First-principles data

## ZrNb2CN2 [I4mm]
DFT (LDA) results
DOS near EF (about ±0.2 eV): 0.326 states/eV per atom

## VSnS4 [R3m, No. 160], on the lattice of SnMoS4
optB88-vdW results
DOS near EF (about ±0.2 eV): 0.391 states/eV per atom
spin polarization P close to the Fermi level: -37.40 %
highest spin moment of any atom: 0.982 μB

## W3VCN3 [Amm2, No. 38], on the lattice of NbW3CN3
DFT (r2SCAN) results
DOS near EF (about ±0.2 eV): 0.441 states/eV per atom

## TiVS3Se [P3m1, No. 156]
rVV10 results
DOS near EF (about ±0.2 eV): 0.356 states/eV per atom
spin polarization P close to the Fermi level: 24.52 %
G_VRH: 26.44 GPa
Young's modulus E in the Hill approximation: 65.02 GPa
elastic stiffness constant C11: 120.2 GPa
elastic stiffness constant C12: 22.66 GPa